Computed values

a Pb adatom on Rh(100) was studied in RPBE (remark: the same calculation in r2SCAN+rVV10 missed its lab check on barriers), where its surface migration energy by the hopping mechanism, easiest direction equals 0.449 eV.
Within optB88-vdW//rev-vdW-DF2, the ZrF4* → ZrF3* + F* step on ZrSi2(021) with Si termination and axes c < a < b (remark: the same calculation in rev-vdW-DF2 missed its lab check; an earlier saddle may be higher; only an estimate, as no saddle converged) is found to have an E_a from the adsorbed reactant of 0.49 eV and a transition-state level on the energy profile, with the gas-phase reactant as zero of -0.76 eV.